First-principles data

| Formula | Case | Functional | Remark | Gibbs energy change under standard-state conditions at 25 °C [kJ/mol] |
|---|---|---|---|---|
| aqueous conversion of [NiCl4(H2O)2]²⁻ (octahedral, triplet) to [NiCl4]²⁻ (tetrahedral, triplet) | water gained or lost referenced to the liquid | PBE0-D3(BJ)/SMD//B3LYP-D4 with no outer waters | not checked against measurements; a species may have a lower form | -27.9 |